Simulation summary

According to DFT-LDA, NbRhGe (space group F-43m) (+1.5% uniaxial strain along [110], other dimensions held) has a strain energy per atom of 3.566 meV per atom and a uniaxial stress σ (positive in tension) of 4.609 GPa.

According to r2SCAN meta-GGA, cubic HgTe (space group F-43m, #216) (-1.5% strain along the [110] axis, no transverse cell relaxation) has a strain energy per atom of 1.510 meV per atom and a uniaxial stress σ (positive in tension) of -0.929 GPa.

At the r2SCAN meta-GGA level, Cu2Ga2STe3 (space group C2, #5) ((001) plane strained biaxially by +2%) shows a strain energy per atom of 6.029 meV per atom and an average in-plane stress (σxx + σyy)/2 (tensile > 0) of 1.900 GPa.

According to MS2, BGa2P3 (space group P3m1, #156) ((0001) plane strained biaxially by -2.25%) has a strain energy per atom of 12.90 meV per atom and an average in-plane stress (σxx + σyy)/2 (tensile > 0) of -5.339 GPa.

According to GGA-PBEsol, As2BrIZn4 (space group I-4, #82) ((100) plane strained biaxially by -0.8%) has a strain energy per atom of 0.510 meV per atom and an average in-plane stress (σxx + σyy)/2 (tensile > 0) of -0.404 GPa.

According to optB86b-vdW, stannite Ag2S4SnZn (+1.5% (001) biaxial strain, out-of-plane dimension fixed) has a strain energy per atom of 3.570 meV per atom and an average in-plane stress (σxx + σyy)/2 (tensile > 0) of 1.725 GPa.

According to GGA-PBEsol, In5As4Sb (space group R3m) (+0.75% uniaxial strain along [11-20]) has a strain energy per atom of 0.247 meV per atom and a uniaxial stress σ (positive in tension) of 0.427 GPa.

At the rev-vdW-DF2 level, GeSb2Te4 (space group R3m, #160) (+2% (0001) biaxial strain, out-of-plane dimension fixed) shows a strain energy per atom of 6.507 meV per atom and an average in-plane stress (σxx + σyy)/2 (tensile > 0) of 1.598 GPa.

According to DFT-LDA, HgMg2Te4Zn (space group Pmm2, #25) ((100) plane strained biaxially by +0.8%) has a strain energy per atom of 0.948 meV per atom and an average in-plane stress (σxx + σyy)/2 (tensile > 0) of 0.607 GPa.

At the OFR2 level, Ag2Ga2S3Te (space group C2, #5) ((010) plane strained biaxially by +0.75%) shows a strain energy per atom of 0.363 meV per atom and an average in-plane stress (σxx + σyy)/2 (tensile > 0) of 0.436 GPa.

At the PET-MAD-S 1.6 (machine-learned potential) level, Ag2O4SiZn (space group Pc, #7) ((001) plane strained biaxially by +3%) shows a strain energy per atom of 7.399 meV per atom and an average in-plane stress (σxx + σyy)/2 (tensile > 0) of 3.059 GPa.

According to HSE06 hybrid DFT, Au2GaMn (space group Fm-3m, #225) (uniaxial [110] strain of -1.2%) (remark: doubtful: the k-mesh, or the interpolation on it, may be too coarse) has a strain energy per atom of 0.009 meV per atom and a uniaxial stress σ (positive in tension) of -0.246 GPa.